Calculated properties

Within PET-OMat-S (machine-learned potential), Ti4FeAl5 in P4/mmm is found to have a bulk elastic modulus of 116 GPa.
Within DFT-r2SCAN, trigonal ZrTa2SiC4 in P3m1 is found to have a bulk elastic modulus of 187 GPa.
Within MACE-MPA-0 (machine-learned potential), Zn2GeSiAs4 in I-42m is found to have a bulk elastic modulus of 64 GPa.
Within MACE-MPA-0 (machine-learned potential), rhombohedral Ca3V2O6 in R-3c is found to have a bulk elastic modulus of 109 GPa.
Within PET-MAD-S 1.6 (machine-learned potential), tetragonal SrMgPd2Cd in I-4m2 is found to have a bulk elastic modulus of 65 GPa.
Within MACE-MPA-0 (machine-learned potential), cubic TiP in Fm-3m is found to have a bulk elastic modulus of 114 GPa.
Within DFT-PBEsol, CsTl2TaSe4 in I-42m is found to have a bulk elastic modulus of 19 GPa.
Within SevenNet-l3i5 (machine-learned potential), tetragonal PbTaNO2 in P4/mmm (on the lattice of BaTaNO2) is found to have a bulk elastic modulus of 169 GPa.
Within DFT (LDA), rhombohedral Sc2InS in R-3m is found to have a bulk elastic modulus of 90 GPa.
monoclinic PbCoF4 in C2/m was studied in DFT-r2SCAN, where its bulk elastic modulus equals 47 GPa.
C10H10Au2Cl2N2Se2 in P-1 was studied in rVV10, where its bulk elastic modulus equals 15 GPa.
tetragonal MgCdHg2Te4 in I-42m was studied in DFT-PBEsol, where its bulk elastic modulus equals 40 GPa.
Within DFT-HSE06, tetragonal Mg3TaAu4 in P4/mmm (on the lattice of Mg3HfAu4) is found to have a bulk elastic modulus of 85 GPa.
rhombohedral CdGd3O in R-3m was studied in DFT-PBEsol, where its bulk elastic modulus equals 80 GPa.
Within MACE-MPA-0 (machine-learned potential), trigonal Ti3Co8Al in P3m1 is found to have a bulk elastic modulus of 182 GPa.
Within EAM (force field), orthorhombic Ti3Mo in Cmcm is found to have a bulk elastic modulus of 130 GPa.